Simulation summary

Task: estimate the DFT (r2SCAN) result for ScNi2Ge (3 3 1) (No. 225) (ISPIN = 1).
Answer: surface energy per unit area 1.45 J m-2

Task: estimate the r2SCAN+rVV10 result for the (201) surface of Mg4TeSe2S (P-4m2).
Answer: surface energy per unit area 0.70 J m-2

Q: What does DFT (r2SCAN) give for CaCd7O8 (11-20) (No. 187)?
A: The surface energy per unit area is 0.92 J m-2.

Task: estimate the DFT (r2SCAN) result for Ba5Nb2O10 (0 0 1) (No. 36).
Answer: surface energy per unit area 0.58 J m-2

Q: What does DFT (r2SCAN) give for Ba(BF4)F (1 1 0) (No. 11)?
A: The surface energy per unit area is 0.35 J m-2.

Task: estimate the DFT (r2SCAN) result for LaAg2Zn3 (20-21) (No. 191).
Answer: surface energy per unit area 1.09 J m-2

Task: estimate the DFT (r2SCAN) result for inverse Heusler Fe2CoAl (2 1 0).
Answer: surface energy per unit area 2.33 J m-2

Q: What does r2SCAN+rVV10 give for Na2SiS3 (3 1 0) (No. 36) (remark: perhaps lowered by a distortion)?
A: The surface energy per unit area is 0.40 J m-2.

Task: estimate the DFT (r2SCAN) result for the (10-1) surface of Sr2ZnO3 (C2/c).
Answer: surface energy per unit area 0.74 J m-2

Q: What does DFT (r2SCAN) give for cadmium diphosphide (0 1 1) (No. 33) (remark: may be polar)?
A: The surface energy per unit area is 0.67 J m-2.

Q: What does DFT (r2SCAN) give for the (10-11) surface of MgRh6As4 (P-6m2)?
A: The surface energy per unit area is 1.23 J m-2.

Task: estimate the DFT (r2SCAN) result for Ba2AgTeO6 (1 1 2) (No. 87).
Answer: surface energy per unit area 0.79 J m-2

Q: What does DFT (r2SCAN) give for La4Ti3O12 (11-23) (No. 148)?
A: The surface energy per unit area is 1.19 J m-2.

Q: What does DFT (r2SCAN) give for the (111) surface of MgTiN2 (P2/c)?
A: The surface energy per unit area is 1.22 J m-2.

Q: What does r2SCAN+U+rVV10 give for CsBiMnCl6 (10-11) (No. 149)?
A: The surface energy per unit area is 0.20 J m-2.

Q: What does r2SCAN+rVV10 give for silver sulphite (1 1 -2) (No. 14)?
A: The surface energy per unit area is 0.52 J m-2.

Task: estimate the DFT (r2SCAN) result for Ba3MoO6 (0 1 0) (No. 14).
Answer: surface energy per unit area 0.65 J m-2

Q: What does r2SCAN+rVV10 give for the (001) surface of Ag2ZrF7 (C2/c)?
A: The surface energy per unit area is 0.52 J m-2.

Task: estimate the DFT (r2SCAN) result for the (010) surface of Ca2ZrO4 (Pbam).
Answer: surface energy per unit area 1.27 J m-2

Task: estimate the DFT (r2SCAN) result for TaTc (1 1 1) (No. 221).
Answer: surface energy per unit area 3.57 J m-2

Task: estimate the DFT (r2SCAN) result for InSbTe3 (01-18) (No. 160).
Answer: surface energy per unit area 0.20 J m-2

Task: estimate the DFT (r2SCAN) result for the (0001) surface of TiV2GaC2 (P63/mmc).
Answer: surface energy per unit area 2.47 J m-2

Q: What does DFT (r2SCAN) give for the (100) surface of Ca3Al2N4 (C2/c) (remark: may be polar)?
A: The surface energy per unit area is 1.68 J m-2.

Task: estimate the DFT (r2SCAN) result for Ti4AlC2 (0 2 3) (No. 63).
Answer: surface energy per unit area 2.17 J m-2